Within WC, cubic AsCa6N2Sb [Fm-3m, #225] is found to have a computed band gap of 0.5 eV.